Computed values

LAK on r2SCAN geometries run on a-InGaZnO4 obtained at a quenching rate of 270 K ps⁻¹, Zn atom (bonded to 4 O; 2.47 Å from the defect) at interstitial H (charge +1; as a hydroxyl; nearest metals Ga at 2.4 Å, Zn at 2.5 Å, Zn at 2.6 Å, In at 2.9 Å and Zn at 2.9 Å) (remark: such values missed their lab check; a learned potential made the glass; includes a lasting rearrangement of the glass) finished: quadrupole coupling C_Q of ⁶⁷Zn = -17.2 MHz